Calculated properties

Q: What does PBE0-D3(BJ) give for the gas-phase reaction SbH2(OiPr) → SbH2 + OiPr?
A: The Sb-O bond length to the leaving ligand in the reactant is 1.957 Å, the total Wiberg-Mayer bond order to the dissociating ligand is 0.78, the k_rel (relaxed force constant) of the bond undergoing dissociation is 317 N/m, the q_Bader(leaving ligand) in the reactant is -0.62 e and the electronic dissociation energy to frozen fragments is 278 kJ/mol.